First-principles data

* ScRuP (P-62m), neutral Ru vacancy, 27-atom cell: PBEsol DOS within ~0.4 eV of EF 0.361 states/eV per atom
* In2SbBi (P4mm, #99): PBE+D3(BJ) (remark: doubtful) DOS within ~0.4 eV of EF 0.308 states/eV per atom